With SevenNet-l3i5+D3(BJ) (machine-learned potential), we obtain for ScIn3O6 [R-3] an arithmetic mean of the Voigt and Reuss shear moduli of 62.97 GPa, a Hill Young's modulus EH of 167.1 GPa, a maximum zone-centre vibrational frequency of the computational cell of 601.4 cm-1, an energy difference ΔE with respect to the R3 ordered configuration of -1.418 meV per atom, a Poisson's ratio (Voigt–Reuss–Hill average) of 0.327 and a longitudinal sound velocity vl (polycrystalline) of 6.215 km/s.

Calculations on InGa2ScN4 [P-42m] with GFN1-xTB (tight binding) yield an arithmetic mean of the Voigt and Reuss shear moduli of 33.38 GPa, a Hill Young's modulus EH of 88.88 GPa, an elastic stiffness coefficient c11 of 132.8 GPa, an elastic stiffness coefficient c12 of 80.56 GPa, an elastic stiffness coefficient c13 of 62.31 GPa and an elastic stiffness coefficient c33 of 119.2 GPa.

With PET-MAD-S 1.6 (machine-learned potential), we obtain for InSrN [P4_2/mmc] (at the lattice parameters of LiSrN) an arithmetic mean of the Voigt and Reuss shear moduli of 70.64 GPa, a Hill Young's modulus EH of 180.7 GPa, an elastic stiffness coefficient c11 of 312.9 GPa, an elastic stiffness coefficient c12 of 115.6 GPa, an elastic stiffness coefficient c13 of 90.62 GPa and an elastic stiffness coefficient c33 of 132.9 GPa.

Calculations on ordered In0.6Ga0.4Sb [Cm] with PET-MAD-S 1.6+D3(BJ) (machine-learned potential) yield an arithmetic mean of the Voigt and Reuss shear moduli of 23.77 GPa, a Hill Young's modulus EH of 60.79 GPa, a Poisson's ratio (Voigt–Reuss–Hill average) of 0.279, a Vickers hardness HV from an empirical formula of 3.589 GPa, a longitudinal sound velocity vl (polycrystalline) of 3.693 km/s and a transverse sound velocity vt of the polycrystalline aggregate of 2.045 km/s.